Simulation summary

I incorporated on the Br sublattice (site 2 of 3) in a sheet of AlAuClBr3 (1-in-18 replacement) was studied in TASK (remark: doubtful), where its valence band maximum below the vacuum level equals 7.1 eV.